DFT results

r²SCAN run on α-Al2O3 (R-3c, #167), Hf–N defect pair (Hf_Al–N_O), q = 0 (remark: such values missed their lab check, which had only other elements) finished: initial-state Al 2p core-level binding-energy shift relative to the perfect crystal, averaged over 2 atoms 2.2 Å from the defect center = -0.31 eV, initial-state ΔBE(Al 2p) vs. defect-free crystal (single atom at r = 2.6 Å from defect center) = -0.48 eV